Simulation summary

With Boltzmann equation in PET-MAD, on a structure that the potential relaxed and DFT didn't, we obtain for orthorhombic ZnCl2 (temperature: 300) a relative coherence contribution to the lattice thermal conductivity at 300 K (BTE, machine-learned potential) of 20 %, a 4-phonon scattering normalised by total scattering for heat-transporting modes at 300 K (phonon Boltzmann equation, MLFF) of 24 % and a MLIP-BTE mean free path Λ50 at 50% thermal conductivity accumulation at 300 K of 7.7 nm.